Relaxed structures from a DFT study of Zr substituting for Cu at the Σ5 (310)[001] symmetric tilt grain boundary in θ-CuAl2

They can include metastable forms and reference structures, such as a clean host or a free molecule. Learned potentials proposed many of the starting structures, and made any amorphous part.

A periodic cell (Al64Cu31Zr), relaxed in r2SCAN:
96
Lattice="12.0028 0 0 0 12.0028 0 0 0 9.5995" pbc="T T T"
Al 8.243 0.848 0.028
Al 2.094 1.002 0.031
Al 5.144 2.017 0.007
Al 7.034 3.943 0.014
Al 1.268 4.1 0.015
Al 9.989 5.046 0.001
Al 4.034 5.069 0.001
Al 0.915 10.062 0.04
Al 4.002 11.067 0.009
Zr 11.492 0.551 1.192
Cu 9.205 2.843 1.196
Cu 3.192 3.031 1.218
Cu 0.062 5.945 1.188
Cu 6.052 5.993 1.195
Cu 9.011 8.85 1.172
Cu 3.013 9.029 1.193
Cu 6.1 11.982 1.202
Al 1.975 11.126 2.345
Al 4.043 0.927 2.416
Al 6.997 2.055 2.386
Al 11.195 3.802 2.367
Al 5.164 3.98 2.411
Al 2.152 5.043 2.439
Al 8.099 5.007 2.375
Al 10.03 6.903 2.389
Al 4.004 6.985 2.4
Al 0.973 8.046 2.382
Al 6.973 8.011 2.391
Al 5.07 9.95 2.392
Al 11.036 9.954 2.361
Al 7.946 10.774 2.374
Al 1.278 2.073 2.533
Al 9.49 0.816 2.905
Cu 3.179 3.011 3.641
Cu 9.028 3.058 3.61
Cu 0.072 5.964 3.573
Cu 6.047 6.017 3.599
Cu 9.05 8.931 3.587
Cu 3.011 9.041 3.576
Cu 6.047 11.969 3.616
Cu 0 11.992 3.662
Al 10.014 5.053 4.716
Al 5.146 2.018 4.834
Al 11.119 2.066 4.803
Al 1.046 3.934 4.797
Al 6.995 3.969 4.791
Al 4.022 5.067 4.811
Al 8.086 6.923 4.785
Al 2.098 6.975 4.775
Al 5.056 8.036 4.806
Al 11.109 8.033 4.77
Al 6.966 9.886 4.829
Al 0.997 9.959 4.796
Al 4.004 11.023 4.807
Al 2.142 0.924 4.856
Al 9.957 10.994 4.865
Al 8.002 0.982 4.965
Cu 3.097 3.005 6.018
Cu 9.027 3.014 5.995
Cu 0.082 5.996 5.965
Cu 6.058 5.983 5.995
Cu 9.034 8.947 5.972
Cu 3.038 9.006 5.994
Cu 0.041 12.001 5.993
Cu 6.046 11.962 6.024
Al 11.06 4.042 7.022
Al 1.045 2.087 7.123
Al 11.119 9.898 7.13
Al 4.012 0.932 7.227
Al 9.975 0.921 7.193
Al 5.121 3.953 7.205
Al 8.073 5.046 7.196
Al 2.155 5.074 7.159
Al 10.028 6.899 7.154
Al 4.009 6.988 7.184
Al 1.017 8.04 7.176
Al 6.974 8.02 7.178
Al 5.073 9.941 7.213
Al 2.081 11.041 7.187
Al 8.108 10.996 7.194
Al 6.991 2.025 7.276
Cu 0.053 0.036 8.322
Cu 9.031 8.864 8.348
Cu 3.112 2.992 8.402
Cu 8.984 3.016 8.381
Cu 0.074 5.994 8.374
Cu 6.026 5.994 8.389
Cu 3.002 9.029 8.41
Cu 6.08 11.969 8.417
Al 11.228 2.558 9.086
Al 7.001 9.892 9.549
Al 9.972 10.76 9.458
Al 8.061 6.882 9.575
Al 2.094 6.968 9.593
Al 5.06 8.039 9.59
Al 11.111 8 9.572

A periodic cell (Al64Cu31Zr), relaxed in r2SCAN:
96
Lattice="12.0028 0 0 0 12.0028 0 0 0 9.5995" pbc="T T T"
Al 8.055 0.93 0.02
Al 6.994 3.955 0.003
Al 9.96 5.027 0.008
Al 2.063 6.949 0.013
Al 8.017 6.929 0.018
Al 10.784 7.893 0.025
Al 5.016 8.049 0.032
Al 6.91 9.979 0.02
Al 9.96 10.997 0.043
Al 3.817 11.143 0.041
Al 11.131 1.932 0.055
Cu 5.956 0.015 1.216
Cu 9.036 2.97 1.209
Cu 3.039 3.144 1.188
Cu 6.003 6 1.209
Cu 11.993 6.049 1.2
Cu 8.861 8.964 1.232
Cu 2.852 9.152 1.212
Zr 0.555 11.45 1.208
Al 10.072 0.867 2.36
Al 4.104 1.214 2.392
Al 1.013 2.045 2.376
Al 6.98 2.049 2.407
Al 5.075 3.985 2.405
Al 11.077 3.951 2.397
Al 8.049 5.013 2.415
Al 2.026 5.093 2.403
Al 3.955 6.989 2.39
Al 6.889 8.016 2.427
Al 0.862 8.188 2.38
Al 5.056 9.941 2.401
Al 8.006 11.061 2.429
Al 9.903 6.953 2.452
Al 10.775 9.919 2.547
Al 2.558 11.171 2.913
Cu 6.008 0.028 3.631
Cu 9.039 2.953 3.591
Cu 3.003 3.062 3.601
Cu 6.004 5.979 3.614
Cu 11.98 6.032 3.584
Cu 3.028 8.935 3.626
Cu 0.048 0.003 3.68
Cu 8.874 8.982 3.655
Al 2.04 6.941 4.732
Al 8.055 0.968 4.825
Al 11.054 2.037 4.812
Al 5.086 2.107 4.842
Al 0.946 3.965 4.781
Al 6.995 3.959 4.819
Al 9.953 5.022 4.787
Al 3.965 5.07 4.799
Al 8.028 6.929 4.826
Al 5.059 8.026 4.808
Al 11.006 8.062 4.809
Al 0.93 9.926 4.818
Al 6.906 9.976 4.846
Al 2.102 0.997 4.876
Al 9.917 11.067 4.875
Al 4.054 11.015 4.974
Cu 6.01 0.032 6.038
Cu 3.02 3.048 5.986
Cu 9.016 2.99 6.007
Cu 5.995 6.009 6.01
Cu 11.972 5.999 5.977
Cu 3.024 8.983 6.009
Cu 8.957 8.989 6.033
Cu 0.011 11.997 6.01
Al 0.991 7.955 7.039
Al 0.938 2.097 7.142
Al 11.008 9.907 7.144
Al 3.947 1 7.208
Al 9.97 0.955 7.208
Al 6.987 2.051 7.227
Al 5.08 3.972 7.192
Al 11.039 3.954 7.186
Al 8.045 5.007 7.194
Al 2.026 5.096 7.166
Al 3.978 6.947 7.212
Al 9.898 6.92 7.172
Al 6.93 8.043 7.216
Al 2.078 11.074 7.207
Al 8.044 11.063 7.241
Al 5.061 9.97 7.285
Cu 0 11.966 8.339
Cu 5.974 0.027 8.431
Cu 9.054 2.97 8.425
Cu 3.024 3.131 8.364
Cu 6.027 6.001 8.404
Cu 11.98 5.999 8.385
Cu 3.068 8.98 8.395
Cu 8.942 9.004 8.416
Al 0.825 9.438 9.107
Al 2.08 1.235 9.471
Al 5.05 2.104 9.566
Al 0.942 3.997 9.584
Al 3.992 5.113 9.588

A periodic cell (Al112Cu55Zr), relaxed in r2SCAN with the first 28 atoms held:
168
Lattice="9.5995 0 0 -2.3999 9.4891 0 0 0 26.7024" pbc="T T T"
Cu 1.197 1.057 0
Cu 3.603 1.057 0
Cu 5.996 1.057 0
Cu 8.403 1.057 0
Al 0 3.394 0
Al 4.8 3.394 0
Al 2.4 5.23 0
Al 7.2 5.23 0
Al 0 6.384 0
Al 4.8 6.384 0
Al 2.4 8.301 0
Al 7.2 8.301 0
Al 0 8.804 1.514
Al 4.8 8.804 1.514
Al 2.4 2.554 1.641
Al 7.2 2.554 1.641
Cu -1.173 4.744 1.987
Cu 1.174 4.744 1.987
Cu 3.627 4.744 1.987
Cu 5.973 4.744 1.987
Cu -1.173 4.744 24.716
Cu 1.174 4.744 24.716
Cu 3.627 4.744 24.716
Cu 5.973 4.744 24.716
Al 2.4 2.554 25.062
Al 7.2 2.554 25.062
Al 0 8.804 25.188
Al 4.8 8.804 25.188
Al 0.014 0.743 2.238
Al 4.81 0.752 2.238
Al 2.419 6.955 2.269
Al 7.223 6.954 2.268
Al 0.027 3.124 3.521
Al 4.84 3.129 3.531
Al 0.014 6.323 3.596
Al 4.822 6.325 3.593
Cu -1.159 8.59 3.781
Cu 1.233 8.585 3.781
Cu 3.643 8.598 3.768
Cu 6.036 8.575 3.778
Al 2.46 1.33 4.076
Al 7.265 1.329 4.085
Al 2.435 4.501 4.195
Al 7.239 4.504 4.215
Al 2.471 6.964 5.314
Al 7.282 6.961 5.361
Al 0.048 0.619 5.456
Al 4.856 0.615 5.462
Cu 1.266 2.846 5.724
Cu 3.675 2.849 5.741
Cu 6.077 2.838 5.758
Cu 8.472 2.863 5.758
Al 0.055 5.114 5.973
Al 4.928 5.096 5.957
Al 0.065 8.348 6.029
Al 4.895 8.347 6.02
Al 2.481 4.531 7.171
Al 7.318 1.223 7.329
Al 2.495 1.254 7.329
Al 7.296 4.44 7.364
Cu 1.301 6.742 7.524
Cu 3.748 6.702 7.49
Cu -1.079 6.683 7.609
Cu 6.125 6.697 7.584
Al 2.511 8.932 7.897
Al 7.281 8.934 7.882
Al 0.113 2.645 8
Al 4.908 2.564 7.992
Al 4.961 5.032 9.158
Al 0.235 5.11 9.231
Al 0.082 8.266 9.184
Al 4.911 8.16 9.292
Cu 1.277 0.961 9.521
Al 2.554 3.422 9.535
Cu 6.102 0.889 9.551
Cu 8.493 0.981 9.627
Al 2.623 6.368 9.575
Cu 3.679 1.007 9.658
Al 7.422 3.262 9.731
Al 7.285 6.349 9.797
Al 5.123 2.633 10.974
Al 0.293 2.654 11.072
Al 2.313 8.568 11.084
Al 7.026 8.706 11.111
Cu -1.035 4.785 11.349
Cu 6.145 4.779 11.413
Al -0.357 7.063 11.635
Cu 2.877 2.617 11.743
Al 4.575 6.79 11.694
Al 2.215 0.327 11.774
Al 7.035 0.665 11.863
Zr 1.831 5.186 11.919
Al 4.385 4.384 13.098
Al 4.455 1.155 13.22
Al -0.208 1.133 13.336
Cu 1.011 8.29 13.344
Cu 5.785 8.406 13.344
Al 6.766 3.078 13.425
Al -0.274 3.89 13.389
Al 7.044 6.068 13.397
Cu -1.435 8.4 13.416
Cu 3.424 8.477 13.36
Al 2.18 2.907 14.016
Al 2.338 6.508 14.307
Al 7.019 0.687 14.891
Al 2.218 0.447 14.998
Al -0.331 6.886 15.064
Al 4.833 6.949 15.119
Cu 5.819 4.668 15.247
Cu 1.016 4.712 15.325
Cu 3.446 4.662 15.418
Cu 8.174 4.664 15.351
Al 4.651 2.445 15.559
Al -0.157 2.472 15.714
Al 6.996 8.735 15.658
Al 2.268 8.793 15.657
Al 7.053 6.299 16.895
Al 2.248 3.117 17.002
Al 7.004 3.16 16.971
Al 2.281 6.32 16.962
Cu 1.053 0.876 17.22
Cu 3.454 0.877 17.198
Cu 5.861 0.894 17.166
Cu 8.245 0.909 17.195
Al -0.153 8.138 17.479
Al 4.682 8.165 17.498
Al -0.161 4.957 17.579
Al 4.689 4.952 17.592
Al -0.113 2.528 18.762
Al 4.691 2.515 18.752
Al 2.266 8.849 18.849
Al 7.071 8.84 18.848
Cu -1.315 6.614 19.127
Cu 1.08 6.603 19.105
Cu 3.492 6.624 19.12
Cu 5.892 6.61 19.114
Al 2.292 1.151 19.45
Al 7.085 1.168 19.44
Al 2.31 4.374 19.371
Al 7.103 4.368 19.368
Al -0.094 5.043 20.724
Al 4.711 5.041 20.717
Al -0.078 8.244 20.672
Al 4.724 8.257 20.667
Cu 1.127 2.812 20.982
Cu 3.524 2.794 20.982
Cu 5.927 2.812 20.985
Cu 8.326 2.796 20.989
Al -0.052 0.569 21.25
Al 4.748 0.571 21.247
Al 2.322 6.911 21.342
Al 7.118 6.909 21.347
Al 2.361 4.475 22.495
Al 7.164 4.473 22.498
Al 2.346 1.29 22.644
Al 7.142 1.286 22.638
Cu -1.234 8.543 22.924
Cu 3.568 8.54 22.922
Cu 1.16 8.553 22.92
Cu 5.96 8.554 22.924
Al -0.018 6.295 23.092
Al 4.784 6.293 23.088
Al -0.035 3.108 23.199
Al 4.762 3.105 23.196
Al 2.377 6.941 24.438
Al 7.178 6.94 24.437
Al -0.006 0.721 24.462
Al 4.79 0.716 24.462

A periodic cell (Al112Cu55Zr), relaxed in r2SCAN with the first 28 atoms held:
168
Lattice="9.5995 0 0 -2.3999 9.4891 0 0 0 26.7024" pbc="T T T"
Cu 1.197 1.057 0
Cu 3.603 1.057 0
Cu 5.996 1.057 0
Cu 8.403 1.057 0
Al 0 3.394 0
Al 4.8 3.394 0
Al 2.4 5.23 0
Al 7.2 5.23 0
Al 0 6.384 0
Al 4.8 6.384 0
Al 2.4 8.301 0
Al 7.2 8.301 0
Al 0 8.804 1.514
Al 4.8 8.804 1.514
Al 2.4 2.554 1.641
Al 7.2 2.554 1.641
Cu -1.173 4.744 1.987
Cu 1.174 4.744 1.987
Cu 3.627 4.744 1.987
Cu 5.973 4.744 1.987
Cu -1.173 4.744 24.716
Cu 1.174 4.744 24.716
Cu 3.627 4.744 24.716
Cu 5.973 4.744 24.716
Al 2.4 2.554 25.062
Al 7.2 2.554 25.062
Al 0 8.804 25.188
Al 4.8 8.804 25.188
Al 0 0.723 2.24
Al 4.8 0.728 2.24
Al 2.391 6.944 2.267
Al 7.194 6.943 2.269
Al -0.008 3.111 3.499
Al 4.8 3.114 3.507
Al -0.005 6.301 3.61
Al 4.794 6.302 3.605
Cu -1.204 8.554 3.777
Cu 1.188 8.56 3.782
Cu 3.598 8.556 3.773
Cu 5.989 8.558 3.787
Al 2.396 1.297 4.063
Al 7.188 1.3 4.064
Al 2.392 4.495 4.203
Al 7.196 4.493 4.207
Al -0.006 0.592 5.443
Al 4.789 0.594 5.437
Al 2.373 6.93 5.359
Al 7.191 6.929 5.369
Cu 1.191 2.823 5.705
Cu 3.587 2.831 5.714
Cu 5.988 2.825 5.726
Cu 8.387 2.824 5.709
Al -0.023 5.073 5.985
Al 4.781 5.068 5.977
Al -0.017 8.276 6.035
Al 4.779 8.267 6.028
Al 2.399 1.186 7.256
Al 7.178 1.192 7.261
Al 2.371 4.401 7.312
Al 7.181 4.407 7.317
Cu 1.163 6.646 7.611
Cu 3.563 6.63 7.566
Cu 5.982 6.634 7.598
Cu -1.221 6.657 7.619
Al 2.353 8.885 7.832
Al -0.001 2.531 7.919
Al 7.217 8.884 7.852
Al 4.787 2.536 7.959
Al 4.765 8.258 9.046
Al -0.046 4.951 9.092
Al 4.758 4.977 9.107
Al -0.019 8.144 9.325
Cu 1.214 0.94 9.506
Cu 3.594 0.907 9.51
Cu 8.382 0.914 9.486
Cu 5.983 0.9 9.559
Al 7.142 3.147 9.677
Al 2.375 3.168 9.696
Al 2.318 6.284 9.785
Al 7.161 6.388 9.854
Al -0.037 2.473 10.986
Al 4.776 2.487 11.137
Al 2.266 8.7 11.058
Al 7.295 8.896 11.059
Cu 8.362 4.635 11.248
Cu 3.493 4.649 11.333
Cu 5.962 4.722 11.331
Al 4.467 6.942 11.318
Cu 1.13 4.706 11.391
Al 7.172 0.349 11.763
Al 2.461 0.895 11.803
Al -0.284 6.94 11.793
Al 2.636 3.268 13.34
Al 4.714 5.136 13.35
Al 7.423 5.304 13.338
Cu 3.54 8.212 13.349
Cu 1.176 8.357 13.349
Al 4.817 0.989 13.356
Al 9.252 1.123 13.363
Al 6.777 2.765 13.373
Al -0.056 3.769 13.354
Al 2.091 6.038 13.354
Zr 6.225 7.724 13.406
Cu -1.072 8.846 13.356
Al 2.458 0.917 14.901
Al -0.285 6.951 14.921
Al 7.169 0.339 14.965
Cu 1.112 4.718 15.319
Cu 3.473 4.641 15.358
Cu 8.345 4.649 15.445
Cu 5.949 4.745 15.367
Al 4.395 6.931 15.392
Al 4.772 2.499 15.568
Al -0.043 2.49 15.731
Al 2.246 8.71 15.651
Al 7.319 8.93 15.679
Al 7.139 6.41 16.837
Al 2.295 6.28 16.925
Al 2.369 3.184 17.017
Al 7.127 3.164 17.028
Cu 5.981 0.91 17.146
Cu 3.595 0.921 17.199
Cu 8.38 0.938 17.235
Cu 1.217 0.964 17.214
Al -0.019 8.16 17.392
Al -0.07 4.971 17.609
Al 4.747 4.982 17.595
Al 4.766 8.275 17.655
Al 4.793 2.549 18.747
Al -0.002 2.554 18.791
Al 2.349 8.896 18.876
Al 7.213 8.895 18.858
Cu 3.556 6.642 19.136
Cu 5.975 6.644 19.097
Cu -1.23 6.667 19.084
Cu 1.156 6.656 19.096
Al 7.173 1.202 19.45
Al 2.367 4.413 19.395
Al 7.178 4.416 19.387
Al 2.401 1.195 19.456
Al -0.03 5.082 20.718
Al 4.78 5.076 20.723
Al -0.021 8.28 20.671
Al 4.775 8.271 20.676
Cu 1.19 2.832 21.002
Cu 3.587 2.841 20.989
Cu 5.987 2.833 20.98
Cu 8.386 2.831 20.996
Al -0.003 0.601 21.263
Al 4.787 0.602 21.269
Al 2.365 6.936 21.346
Al 7.186 6.934 21.331
Al 2.389 4.503 22.498
Al 7.197 4.502 22.494
Al 2.391 1.302 22.638
Al 7.186 1.304 22.639
Cu -1.205 8.557 22.926
Cu 1.188 8.566 22.925
Cu 3.598 8.559 22.927
Cu 5.988 8.562 22.915
Al -0.003 6.306 23.092
Al 4.799 6.306 23.096
Al -0.01 3.114 23.205
Al 4.799 3.118 23.195
Al 2.39 6.945 24.434
Al 7.193 6.946 24.435
Al -0.001 0.722 24.462
Al 4.803 0.727 24.463

A periodic cell (Al112Cu55Zr), relaxed in r2SCAN with the first 28 atoms held:
168
Lattice="9.5995 0 0 -2.3999 9.4891 0 0 0 26.7024" pbc="T T T"
Cu 1.197 1.057 0
Cu 3.603 1.057 0
Cu 5.996 1.057 0
Cu 8.403 1.057 0
Al 0 3.394 0
Al 4.8 3.394 0
Al 2.4 5.23 0
Al 7.2 5.23 0
Al 0 6.384 0
Al 4.8 6.384 0
Al 2.4 8.301 0
Al 7.2 8.301 0
Al 0 8.804 1.514
Al 4.8 8.804 1.514
Al 2.4 2.554 1.641
Al 7.2 2.554 1.641
Cu -1.173 4.744 1.987
Cu 1.174 4.744 1.987
Cu 3.627 4.744 1.987
Cu 5.973 4.744 1.987
Cu -1.173 4.744 24.716
Cu 1.174 4.744 24.716
Cu 3.627 4.744 24.716
Cu 5.973 4.744 24.716
Al 2.4 2.554 25.062
Al 7.2 2.554 25.062
Al 0 8.804 25.188
Al 4.8 8.804 25.188
Al -0.003 0.719 2.235
Al 4.794 0.724 2.24
Al 2.393 6.938 2.262
Al 7.19 6.938 2.262
Al -0.023 3.098 3.499
Al 4.782 3.103 3.509
Al -0.012 6.29 3.6
Al 4.795 6.289 3.614
Cu -1.213 8.541 3.773
Cu 1.184 8.549 3.767
Cu 3.59 8.54 3.775
Cu 5.979 8.547 3.769
Al 2.382 1.288 4.05
Al 7.178 1.281 4.067
Al 2.382 4.461 4.201
Al 7.183 4.475 4.204
Al 2.378 6.901 5.348
Al -0.031 0.574 5.426
Al 4.782 0.575 5.433
Al 7.146 6.902 5.353
Cu 1.166 2.789 5.7
Cu 3.569 2.794 5.727
Cu 5.968 2.815 5.722
Cu 8.36 2.801 5.717
Al -0.052 5.02 5.963
Al 4.753 5.044 5.999
Al -0.031 8.223 5.976
Al 4.764 8.234 6.031
Al 7.15 1.16 7.242
Al 2.36 1.166 7.254
Al 2.356 4.374 7.3
Al 7.139 4.344 7.365
Cu 1.161 6.557 7.54
Cu -1.288 6.55 7.573
Cu 3.551 6.603 7.621
Cu 5.935 6.603 7.623
Al 2.426 8.853 7.812
Al 7.068 8.854 7.811
Al -0.042 2.511 7.932
Al 4.755 2.519 7.967
Al -0.054 8.25 8.709
Al -0.087 4.968 9.132
Al 4.731 4.966 9.196
Al 4.74 8.105 9.291
Cu 1.135 0.835 9.541
Cu 5.962 0.875 9.491
Cu 8.316 0.891 9.468
Cu 3.551 0.833 9.569
Al 2.37 3.133 9.622
Al 7.103 3.198 9.739
Al 2.314 6.343 9.831
Al 7.14 6.352 9.886
Al -0.18 2.502 10.94
Al 4.868 2.441 11.055
Al 6.935 8.829 11.133
Al -0.048 8.692 11.161
Al 2.568 8.768 11.15
Cu 1.187 4.641 11.25
Cu 5.894 4.736 11.453
Cu 8.294 4.678 11.453
Al 4.739 6.949 11.793
Al 7.112 0.792 11.853
Al 3.499 4.525 11.884
Zr 2.269 1.77 12.147
Al 0.033 6.454 12.434
Al 6.989 3.264 13.33
Al 0.227 3.814 13.333
Al 7.048 6.145 13.342
Cu -1.26 8.534 13.344
Al -0.251 1.2 13.431
Cu 1.156 8.542 13.358
Cu 3.563 8.513 13.431
Cu 5.946 8.461 13.394
Al 4.815 1.278 13.458
Al 2.457 6.291 13.697
Al 2.746 3.305 14.231
Al 2.35 0.668 14.934
Al 7.143 0.679 14.969
Al -0.069 7.066 15.147
Al 4.868 7.055 15.093
Cu -1.198 4.779 15.208
Cu 6.044 4.811 15.26
Cu 1.211 4.87 15.423
Cu 3.664 4.979 15.521
Al 2.352 8.838 15.662
Al 7.17 8.792 15.664
Al 0.012 2.638 15.764
Al 4.904 2.685 15.751
Al 7.232 6.391 16.887
Al 7.235 3.299 16.985
Al 2.384 6.496 16.957
Al 2.421 3.279 17.062
Cu 1.206 0.987 17.172
Cu 3.604 1.019 17.167
Cu 6.013 1.007 17.214
Cu 8.391 1.003 17.199
Al 0.013 8.281 17.525
Al 4.806 8.271 17.502
Al -0.001 5.068 17.596
Al 4.859 5.085 17.633
Al 0.012 2.62 18.758
Al 4.812 2.624 18.763
Al 7.206 8.949 18.844
Al 2.402 8.96 18.847
Cu -1.187 6.706 19.116
Cu 1.207 6.715 19.148
Cu 3.611 6.734 19.148
Cu 6.013 6.729 19.118
Al 2.41 1.249 19.43
Al 7.204 1.249 19.448
Al 2.411 4.489 19.421
Al 7.207 4.468 19.368
Al 0.004 5.12 20.73
Al 4.815 5.122 20.715
Al 0.008 8.341 20.676
Al 4.813 8.346 20.686
Cu 1.209 2.868 20.987
Cu 3.609 2.872 20.982
Cu 6.014 2.881 20.992
Cu 8.407 2.877 20.977
Al 0.01 0.633 21.261
Al 4.811 0.644 21.27
Al 7.206 6.968 21.346
Al 2.405 6.976 21.363
Al 2.407 4.524 22.498
Al 7.208 4.532 22.501
Al 2.408 1.333 22.632
Al 7.212 1.33 22.627
Cu -1.188 8.587 22.925
Cu 1.203 8.588 22.93
Cu 3.612 8.59 22.93
Cu 6.004 8.586 22.932
Al 0.004 6.326 23.11
Al 4.808 6.326 23.104
Al 0.001 3.131 23.19
Al 4.807 3.128 23.192
Al 2.404 6.955 24.435
Al 7.207 6.953 24.434
Al 0.003 0.748 24.464
Al 4.804 0.746 24.467

A slab (Al112Cu55Zr), relaxed in r2SCAN with the first 28 atoms held:
168
Lattice="9.5995 0 0 -2.3999 9.4891 0 0 0 38.23" pbc="T T F"
Cu -1.171 4.779 16.171
Cu 1.175 4.779 16.171
Cu 3.628 4.779 16.171
Cu 5.974 4.779 16.171
Al 2.402 2.585 16.505
Al 7.201 2.585 16.505
Al 0.002 8.845 16.641
Al 4.801 8.845 16.641
Al 0.002 6.408 18.136
Al 4.801 6.408 18.136
Cu 1.198 1.093 18.152
Cu 3.605 1.093 18.152
Cu 5.998 1.093 18.152
Cu 8.405 1.093 18.152
Al 0.002 3.423 18.158
Al 4.801 3.423 18.158
Al 2.402 5.254 18.166
Al 7.201 5.254 18.166
Al 2.402 8.339 18.163
Al 7.201 8.339 18.163
Al 0.002 8.835 19.67
Al 4.801 8.835 19.67
Al 2.402 2.576 19.808
Al 7.201 2.576 19.808
Cu -1.171 4.767 20.154
Cu 1.176 4.767 20.154
Cu 3.628 4.767 20.154
Cu 5.975 4.767 20.154
Al 1.034 5.989 6.217
Al -1.203 7.536 6.325
Al 8.633 2.376 6.42
Al 1.111 8.733 6.504
Al 6.172 9.062 6.453
Al 4.752 6.799 6.563
Cu -1.214 4.945 6.739
Al 3.584 9.386 6.655
Cu 5.88 4.658 6.785
Cu 3.299 4.827 6.837
Cu 0.976 3.7 6.879
Al 4.736 2.552 7.151
Zr 1.242 0.826 7.573
Al 7.047 6.336 8.329
Al 2.529 6.883 8.261
Al 7.183 3.323 8.45
Cu 3.681 0.866 8.624
Cu 8.363 1.02 8.585
Al 2.517 3.172 8.603
Cu 6.035 1.071 8.791
Al 0.048 5.096 8.915
Al 0.017 8.142 8.931
Al 4.659 5.052 8.998
Al 4.839 8.302 8.966
Al 0.072 2.573 10.025
Al 7.289 9.003 10.111
Al 4.806 2.591 10.231
Al 2.416 8.976 10.394
Cu -1.201 6.689 10.527
Cu 1.205 6.69 10.519
Cu 6.005 6.744 10.544
Cu 3.603 6.735 10.566
Al 2.353 1.21 10.733
Al 7.227 4.496 10.822
Al 7.267 1.244 10.909
Al 2.406 4.512 10.882
Al 0.006 8.337 12.09
Al 4.791 8.327 12.136
Al 0.002 5.14 12.157
Al 4.811 5.149 12.162
Cu 1.21 2.866 12.376
Cu 3.603 2.858 12.413
Cu 6.022 2.908 12.414
Cu 8.432 2.893 12.379
Al 0.014 0.62 12.604
Al 4.821 0.669 12.773
Al 2.398 6.978 12.79
Al 7.213 6.971 12.769
Al 2.404 4.534 13.932
Al 7.21 4.546 13.947
Al 2.387 1.355 14.066
Al 7.234 1.358 14.065
Cu -1.196 8.617 14.341
Cu 1.194 8.597 14.367
Cu 3.611 8.602 14.397
Cu 6.007 8.61 14.353
Al -0.003 6.343 14.545
Al 0.01 3.16 14.614
Al 4.813 3.157 14.634
Al 4.802 6.347 14.552
Al 0.003 0.768 15.91
Al 4.797 0.774 15.908
Al 2.397 6.982 15.896
Al 7.208 6.992 15.884
Al 0.003 0.747 20.405
Al 4.799 0.747 20.407
Al 2.402 6.971 20.433
Al 7.202 6.97 20.433
Al 0.006 3.138 21.675
Al 4.807 3.138 21.674
Al 0.003 6.319 21.792
Al 4.803 6.32 21.793
Cu -1.192 8.579 21.954
Cu 1.201 8.578 21.957
Cu 3.608 8.579 21.955
Cu 6.001 8.579 21.956
Al 2.407 1.325 22.24
Al 7.207 1.325 22.241
Al 2.402 4.528 22.381
Al 7.202 4.527 22.38
Al 0.008 0.614 23.629
Al 4.806 0.614 23.63
Al 2.411 6.952 23.566
Al 7.211 6.952 23.565
Cu 1.21 2.856 23.893
Cu 3.607 2.859 23.89
Cu 6.01 2.856 23.892
Cu 8.406 2.86 23.89
Al 0.01 5.104 24.183
Al 4.808 5.105 24.182
Al 0.007 8.294 24.218
Al 4.807 8.293 24.217
Al 2.412 1.215 25.433
Al 7.212 1.215 25.431
Al 2.411 4.421 25.535
Al 7.211 4.42 25.535
Cu -1.186 6.67 25.813
Cu 1.212 6.67 25.81
Cu 3.614 6.67 25.813
Cu 6.012 6.67 25.809
Al 2.412 8.91 26.048
Al 7.214 8.91 26.048
Al 0.01 2.596 26.121
Al 4.811 2.597 26.121
Al 0.015 5.007 27.337
Al 4.815 5.007 27.338
Al 0.017 8.224 27.45
Al 4.817 8.225 27.45
Cu 1.219 0.972 27.671
Cu 3.611 0.973 27.669
Cu 6.019 0.973 27.67
Cu 8.411 0.972 27.669
Al 2.412 3.205 27.943
Al 7.212 3.206 27.942
Al 2.411 6.372 28.047
Al 7.211 6.372 28.046
Al 0.012 2.519 29.247
Al 4.812 2.519 29.247
Al 2.417 8.832 29.19
Al 7.217 8.832 29.191
Cu -1.182 4.743 29.587
Cu 1.208 4.742 29.586
Cu 3.618 4.742 29.588
Cu 6.008 4.743 29.587
Al 2.414 0.625 29.93
Al 7.214 0.625 29.93
Al 0.011 6.978 29.863
Al 4.811 6.978 29.864
Al 2.411 6.383 31.027
Al 7.212 6.383 31.027
Al 2.417 3.044 31.086
Al 7.218 3.044 31.086
Cu -1.198 8.516 31.421
Cu 1.222 8.515 31.419
Cu 3.602 8.515 31.42
Cu 6.023 8.515 31.42
Al 0.011 1.194 31.634
Al 4.81 1.192 31.633
Al 0.019 3.909 31.703
Al 4.819 3.905 31.703
